At the HISS level, a near-interface Si dangling bond with Si-Ge, Si-O and Si-Si back bonds in the stack of SiO₂ on Si₀.₅Ge₀.₅(001) biaxially strained to match Si (0.7 Å into the Si0.5Ge0.5 from interface 2, total charge 0, reaction: Si-H + HF → Si-F + H2) (remark: one path at one site in one model; the products have a lower arrangement; not checked against measurements) shows an energy of the final state relative to the neutral passivated site alone and HF in the gas of -0.17 eV.